Computed values

According to PET-MAD-S 1.6 (machine-learned potential), a neutral Ir vacancy (next to 8 Al and 2 Pt) in Ir2PtCuAl8 (P422) (24-atom cell, from the pure elements) has an E_f of 2.6 eV.
At the optB88-vdW level, a Ni_In center in zinc-blende InP (substituted fraction x = 1/16) (remark: doubtful: the moment doesn't fit the electron count, so bands are partly filled on this k-mesh) shows a total spin moment per cell of 1.888 Bohr magnetons and a maximum site-projected spin moment of 0.895 Bohr magnetons.